1. sublimation Al2(C6H14NO)2(Me)4(s) → Al2(C6H14NO)2(Me)4(g) (C6H14NO has SMILES CNCC(C)(C)C[O-]), molecular crystal, SG P21/c, 2 f.u./primitive cell: r²SCAN+rVV10//rev-vdW-DF2 (remark: the same calculation in rev-vdW-DF2 missed its lab check on differences between like compounds) magnitude of the static lattice energy (vibrations neglected) 154.0 kJ/mol, heat of sublimation at 298 K (approximated as static energy − 2RT) 149.1 kJ/mol
2. sublimation 1/2 Ga2(C2H6NO)2(Me)4(s) → GaC4H12NO(g) (C2H6NO has SMILES CN(C)[O-]), molecular crystal, SG P21/c, 2 f.u./primitive cell: r²SCAN-D4//rev-vdW-DF2 (remark: the same calculation in rev-vdW-DF2 missed its lab check on differences between like compounds) magnitude of the static lattice energy (vibrations neglected) 133.2 kJ/mol, latent heat of sublimation at 298 K 125.1 kJ/mol
3. solid Ga(C9H15N2)(Me)2 (C9H15N2 has SMILES CC(C)(C)NCc1ccc[n-]1), molecular solid, space group: P21/c, formula units per primitive cell: 4, packing: hypothetical, from the Al analog: r²SCAN-D4//rev-vdW-DF2 (remark: the same calculation in rev-vdW-DF2 missed its lab check on differences between like compounds) magnitude of the static lattice energy (vibrations neglected) 111.5 kJ/mol, heat of sublimation at 298 K (approximated as static energy − 2RT) 106.6 kJ/mol, DFT-D4 dispersion term in the electronic sublimation energy 58.8 kJ/mol
4. sublimation Zn2(C10H24N3O)2(Me)2(s) → Zn2(C10H24N3O)2(Me)2(g) (C10H24N3O has SMILES CN(C)CC([O-])(CN(C)C)CN(C)C), molecular crystal, SG P21/c, 2 f.u./primitive cell: rev-vdW-DF2 (remark: this method missed its lab check on differences between like compounds; this functional's sublimation energies depend on the pseudopotentials) magnitude of the static lattice energy (vibrations neglected) 165.9 kJ/mol, latent heat of sublimation at 298 K 163.1 kJ/mol, energy required to separate the crystal into isolated molecules frozen at their crystal geometry 173.2 kJ/mol, ΔE<sub>intra</sub> (crystal conformation → relaxed gas-phase conformation) -7.3 kJ/mol
5. solid Al2(C12H22N2Si2)(Me)4 (C12H22N2Si2 has SMILES C[Si](C)(C)[N-]c1ccccc1[N-][Si](C)(C)C), molecular crystal, space group P2/c, 2 formula units per primitive cell: PBE0-D4//rev-vdW-DF2 (remark: the same calculation in rev-vdW-DF2 missed its lab check on differences between like compounds) magnitude of the static lattice energy (vibrations neglected) 104.1 kJ/mol, heat of sublimation at 298 K (approximated as static energy − 2RT) 99.2 kJ/mol, DFT-D4 dispersion term in the electronic sublimation energy 123.6 kJ/mol
6. solid Ti(C6H10NO2)2(OtBu)2 (C6H10NO2 has SMILES CC([O-])=CC(=O)N(C)C), molecular crystal, space group C2/c, 2 formula units per primitive cell: r²SCAN+rVV10//rev-vdW-DF2 (remark: the same calculation in rev-vdW-DF2 missed its lab check on differences between like compounds) magnitude of the static lattice energy (vibrations neglected) 162.5 kJ/mol, heat of sublimation at 298 K (approximated as static energy − 2RT) 157.5 kJ/mol
7. solid Ru(C11H16)(acac)2 (C11H16 has SMILES CC1=CCC2CC1CC=C2C), molecular crystal, SG C2/c, 4 f.u./primitive cell: PBE0-D4//rev-vdW-DF2 (remark: the same calculation in rev-vdW-DF2 missed its lab check on differences between like compounds) magnitude of the static lattice energy (vibrations neglected) 109.4 kJ/mol, heat of sublimation at 298 K (approximated as static energy − 2RT) 104.4 kJ/mol, DFT-D4 dispersion term in the electronic sublimation energy 132.6 kJ/mol
8. solid Hf(C4H9Se)2(C5H5)2 (C4H9Se has SMILES CC(C)(C)[Se-]), molecular crystal, space group P41212, 4 formula units per primitive cell, hypothetical packing copied from the Zr analogue: r²SCAN+rVV10//rev-vdW-DF2 (remark: the same calculation in rev-vdW-DF2 missed its lab check on differences between like compounds) magnitude of the static lattice energy (vibrations neglected) 143.0 kJ/mol, latent heat of sublimation at 298 K 137.4 kJ/mol
9. solid Ga(C<sub>7</sub>H<sub>13</sub>N)Cl<sub>2</sub>H (SMILES of C<sub>7</sub>H<sub>13</sub>N: C<sub>1</sub>CN<sub>2</sub>CCC<sub>1</sub>CC<sub>2</sub>), molecular crystal, space group Pbcm, 4 formula units per primitive cell: PBE0-D4//rev-vdW-DF2 (remark: the same calculation in rev-vdW-DF2 missed its lab check on differences between like compounds) magnitude of the static lattice energy (vibrations neglected) 106.6 kJ/mol, latent heat of sublimation at 298 K 101.9 kJ/mol, DFT-D4 dispersion term in the electronic sublimation energy 90.8 kJ/mol
10. sublimation Al2(tBu)2(NEtMe)2Cl2(s) → Al2(tBu)2(NEtMe)2Cl2(g), molecular crystal, SG P-421c, 4 f.u./primitive cell: r²SCAN+rVV10//rev-vdW-DF2 (remark: the same calculation in rev-vdW-DF2 missed its lab check on differences between like compounds) magnitude of the static lattice energy (vibrations neglected) 125.6 kJ/mol, heat of sublimation at 298 K (approximated as static energy − 2RT) 120.6 kJ/mol
11. the sublimation 1/2 Mn2(C4H14NSi2)4(s) → MnC8H28N2Si4(g) (C4H14NSi2 has SMILES C[SiH](C)[N-][SiH](C)C), molecular crystal, space group P-1, 1 formula unit per primitive cell: rev-vdW-DF2 (remark: this method missed its lab check on differences between like compounds; the crystal's bond lengths may be wrong, to judge by measurements; this functional's sublimation energies depend on the pseudopotentials) magnitude of the static lattice energy (vibrations neglected) 181.1 kJ/mol, heat of sublimation at 298 K (approximated as static energy − 2RT) 176.1 kJ/mol
12. solid C22H49N3Si3 (SMILES C[Si](C)(C)N(C(=NC1CCCCC1)N([Si](C)(C)C)[Si](C)(C)C)C1CCCCC1), molecular crystal, SG P-1, 2 f.u./primitive cell: r²SCAN+rVV10//rev-vdW-DF2 (remark: the same calculation in rev-vdW-DF2 missed its lab check on differences between like compounds) magnitude of the static lattice energy (vibrations neglected) 140.8 kJ/mol, latent heat of sublimation at 298 K 138.2 kJ/mol
13. solid Ir(cod)(C5H6B) (C5H6B has SMILES B1C=CC=C[CH-]1), molecular crystal (hypothetical), prototype: Rh analogue, space group: P21/c, f.u. per primitive cell: 4, disorder: approximated by an ordered model: r²SCAN+rVV10//rev-vdW-DF2 (remark: the same calculation in rev-vdW-DF2 missed its lab check on differences between like compounds) magnitude of the static lattice energy (vibrations neglected) 101.0 kJ/mol, heat of sublimation at 298 K (approximated as static energy − 2RT) 96.1 kJ/mol
14. solid Zr(C7H7)(C5H5) (C7H7 has SMILES C1=CC=C[CH-]C=C1), molecular solid crystallizing in Pnma with 4 formula units in the primitive cell: r²SCAN+rVV10//rev-vdW-DF2 (remark: the same calculation in rev-vdW-DF2 missed its lab check on differences between like compounds) magnitude of the static lattice energy (vibrations neglected) 112.8 kJ/mol, latent heat of sublimation at 298 K 106.8 kJ/mol
15. the sublimation Sn(Me)3(OH)(s) → Sn(Me)3(OH)(g), chain structure, space group P21, an ordered model of a disordered crystal: rev-vdW-DF2 (remark: this method missed its lab check on differences between like compounds; this functional's sublimation energies depend on the pseudopotentials) magnitude of the static lattice energy (vibrations neglected) 93.4 kJ/mol, latent heat of sublimation at 298 K 85.6 kJ/mol
16. sublimation Ga2(C8H18As)2(Et)4(s) → Ga2(C8H18As)2(Et)4(g) (C8H18As has SMILES CC(C)(C)[As-]C(C)(C)C), molecular solid, space group: P2/c, formula units per primitive cell: 2, packing: hypothetical, from the In analog: PBE0-D4//rev-vdW-DF2 (remark: the same calculation in rev-vdW-DF2 missed its lab check on differences between like compounds) magnitude of the static lattice energy (vibrations neglected) 124.8 kJ/mol, latent heat of sublimation at 298 K 121.9 kJ/mol, DFT-D4 dispersion term in the electronic sublimation energy 153.5 kJ/mol
17. solid Ba(C13H25N2)2 (C13H25N2 has SMILES CC(=CC(C)=NC(C)(C)C)[N-]C(C)(C)C), molecular crystal, SG P21/c, 4 f.u./primitive cell: r²SCAN+rVV10//rev-vdW-DF2 (remark: the same calculation in rev-vdW-DF2 missed its lab check on differences between like compounds) magnitude of the static lattice energy (vibrations neglected) 158.9 kJ/mol, heat of sublimation at 298 K (approximated as static energy − 2RT) 153.9 kJ/mol
18. solid Cu(C13H25N2)(C8H18Si2) (C13H25N2 has SMILES CC(=CC(C)=NCC(C)C)[N-]CC(C)C, C8H18Si2 has SMILES C[Si](C)(C)C#C[Si](C)(C)C), molecular crystal, space group P-1, 2 formula units per primitive cell: r²SCAN+rVV10//rev-vdW-DF2 (remark: the same calculation in rev-vdW-DF2 missed its lab check on differences between like compounds) magnitude of the static lattice energy (vibrations neglected) 146.0 kJ/mol, latent heat of sublimation at 298 K 142.3 kJ/mol
19. solid Mo(C15H22)(CO)3 (C15H22 has SMILES Cc1ccc2c(c1)C(C)(C)CCCC2C), molecular crystal, space group P212121, 4 formula units per primitive cell, hypothetical packing copied from the Cr analogue: rev-vdW-DF2 (remark: this method missed its lab check on differences between like compounds; this functional's sublimation energies depend on the pseudopotentials) magnitude of the static lattice energy (vibrations neglected) 129.0 kJ/mol, heat of sublimation at 298 K (approximated as static energy − 2RT) 124.0 kJ/mol, energy required to separate the crystal into isolated molecules frozen at their crystal geometry 134.0 kJ/mol, ΔE<sub>intra</sub> (crystal conformation → relaxed gas-phase conformation) -5.0 kJ/mol
20. solid-state SbBr<sub>3</sub>, molecular crystal, space group Pnma: PBE0-D4//rev-vdW-DF2 (remark: the same calculation in rev-vdW-DF2 missed its lab check on differences between like compounds; the crystal's bond lengths may be wrong, to judge by measurements) magnitude of the static lattice energy (vibrations neglected) 86.3 kJ/mol, latent heat of sublimation at 298 K 81.4 kJ/mol, DFT-D4 dispersion term in the electronic sublimation energy 89.1 kJ/mol
21. solid Ru(C14H16) (C14H16 has SMILES CC(CCc1ccc[cH-]1)c1ccc[cH-]1), molecular solid, space group: P21/c, formula units per primitive cell: 4, packing: hypothetical, from the Fe analog: r²SCAN-D4//rev-vdW-DF2 (remark: the same calculation in rev-vdW-DF2 missed its lab check on differences between like compounds) magnitude of the static lattice energy (vibrations neglected) 95.8 kJ/mol, heat of sublimation at 298 K (approximated as static energy − 2RT) 90.9 kJ/mol, DFT-D4 dispersion term in the electronic sublimation energy 60.5 kJ/mol
22. solid Ga(CH2SiMe3)3 (CH2SiMe3 has SMILES C[Si](C)(C)[CH2-]), molecular solid, space group: P-1, formula units per primitive cell: 2, packing: hypothetical, from the In analog: r²SCAN+rVV10//rev-vdW-DF2 (remark: the same calculation in rev-vdW-DF2 missed its lab check on differences between like compounds) magnitude of the static lattice energy (vibrations neglected) 107.8 kJ/mol, heat of sublimation at 298 K (approximated as static energy − 2RT) 102.8 kJ/mol
23. solid Ga(C12H22N3)H2 (C12H22N3 has SMILES CN(C)Cc1ccc(CNC(C)(C)C)[n-]1), molecular solid, space group: C2/c, formula units per primitive cell: 4, packing: hypothetical, from the Al analog: r²SCAN-D4//rev-vdW-DF2 (remark: the same calculation in rev-vdW-DF2 missed its lab check on differences between like compounds) magnitude of the static lattice energy (vibrations neglected) 114.5 kJ/mol, heat of sublimation at 298 K (approximated as static energy − 2RT) 109.6 kJ/mol, DFT-D4 dispersion term in the electronic sublimation energy 67.2 kJ/mol
24. solid-state GeCl<sub>4</sub>, molecular crystal, SG P21/c, 4 f.u./primitive cell: rev-vdW-DF2 (remark: this method missed its lab check on differences between like compounds; this functional's sublimation energies depend on the pseudopotentials) magnitude of the static lattice energy (vibrations neglected) 50.5 kJ/mol, latent heat of sublimation at 298 K 45.5 kJ/mol, energy required to separate the crystal into isolated molecules frozen at their crystal geometry 50.5 kJ/mol, ΔE<sub>intra</sub> (crystal conformation → relaxed gas-phase conformation) -0.1 kJ/mol
25. solid Rh(C15H21Si) (C15H21Si has SMILES CC1=C(C)C(C[Si](C)(C)c2ccc[cH-]2)=C1C), molecular solid, space group: P-1, formula units per primitive cell: 4, packing: hypothetical, from the Co analog: rev-vdW-DF2 (remark: this method missed its lab check on differences between like compounds; this functional's sublimation energies depend on the pseudopotentials) magnitude of the static lattice energy (vibrations neglected) 105.9 kJ/mol, heat of sublimation at 298 K (approximated as static energy − 2RT) 101.0 kJ/mol, energy required to separate the crystal into isolated molecules frozen at their crystal geometry 108.0 kJ/mol, ΔE<sub>intra</sub> (crystal conformation → relaxed gas-phase conformation) -2.1 kJ/mol
26. solid Zn(tmeda)(C8H4F3O2S)2 (C8H4F3O2S has SMILES O=C(C=C([O-])C(F)(F)F)c1cccs1), molecular crystal, SG P21/c, 4 f.u./primitive cell: PBE0-D4//rev-vdW-DF2 (remark: the same calculation in rev-vdW-DF2 missed its lab check on differences between like compounds) magnitude of the static lattice energy (vibrations neglected) 143.2 kJ/mol, latent heat of sublimation at 298 K 137.9 kJ/mol, DFT-D4 dispersion term in the electronic sublimation energy 137.5 kJ/mol
27. solid Ga(C10H18N3)H2 (C10H18N3 has SMILES CN(C)Cc1ccc(CN(C)C)[n-]1), molecular solid, space group: P21/c, formula units per primitive cell: 4, packing: hypothetical, from the Al analog: PBE0-D4//rev-vdW-DF2 (remark: the same calculation in rev-vdW-DF2 missed its lab check on differences between like compounds) magnitude of the static lattice energy (vibrations neglected) 92.7 kJ/mol, heat of sublimation at 298 K (approximated as static energy − 2RT) 87.8 kJ/mol, DFT-D4 dispersion term in the electronic sublimation energy 92.8 kJ/mol
28. solid Al(iPr-guan)2(NMe2), molecular crystal, SG C2/c, 2 f.u./primitive cell: r²SCAN-D4//rev-vdW-DF2 (remark: the same calculation in rev-vdW-DF2 missed its lab check on differences between like compounds) magnitude of the static lattice energy (vibrations neglected) 121.0 kJ/mol, heat of sublimation at 298 K (approximated as static energy − 2RT) 116.0 kJ/mol, DFT-D4 dispersion term in the electronic sublimation energy 84.4 kJ/mol
29. solid Mg(C5Me5)2, molecular crystal, space group P21/c, 6 formula units per primitive cell: r²SCAN+rVV10//rev-vdW-DF2 (remark: the same calculation in rev-vdW-DF2 missed its lab check on differences between like compounds) magnitude of the static lattice energy (vibrations neglected) 115.5 kJ/mol, heat of sublimation at 298 K (approximated as static energy − 2RT) 110.5 kJ/mol
30. solid Hf(C14H24N)(C7H7) (C14H24N has SMILES Cc1c(C(C)(C)C)[n-]c(C(C)(C)C)c1C, C7H7 has SMILES C1=CC=C[CH-]C=C1), molecular crystal, space group P212121, 4 formula units per primitive cell, hypothetical packing copied from the Zr analogue: r²SCAN-D4//rev-vdW-DF2 (remark: the same calculation in rev-vdW-DF2 missed its lab check on differences between like compounds) magnitude of the static lattice energy (vibrations neglected) 110.2 kJ/mol, heat of sublimation at 298 K (approximated as static energy − 2RT) 105.2 kJ/mol, DFT-D4 dispersion term in the electronic sublimation energy 75.4 kJ/mol
31. solid Sn(C7H15N2O)2 (C7H15N2O has SMILES CN(C)C([O-])=NC(C)(C)C), molecular crystal, space group P-1, 2 formula units per primitive cell: r²SCAN+rVV10//rev-vdW-DF2 (remark: the same calculation in rev-vdW-DF2 missed its lab check on differences between like compounds) magnitude of the static lattice energy (vibrations neglected) 132.2 kJ/mol, latent heat of sublimation at 298 K 127.1 kJ/mol
32. sublimation Zn2(C7H14NS2)4(s) → Zn2(C7H14NS2)4(g) (C7H14NS2 has SMILES CCCCCCNC(=S)[S-]), molecular solid, space group: P-1, formula units per primitive cell: 1: r²SCAN-D4//rev-vdW-DF2 (remark: the same calculation in rev-vdW-DF2 missed its lab check on differences between like compounds) magnitude of the static lattice energy (vibrations neglected) 325.7 kJ/mol, heat of sublimation at 298 K (approximated as static energy − 2RT) 320.8 kJ/mol, DFT-D4 dispersion term in the electronic sublimation energy 180.9 kJ/mol